First-principles data

[r²SCAN] Li3Nd3Te2O12 [Ia-3d] (remark: 4f moments left out): negative of the relaxation volume of the lowest-energy Li vacancy = -1.9 Å^3, change in net cell magnetisation due to a single neutral Li vacancy = 1 Bohr magnetons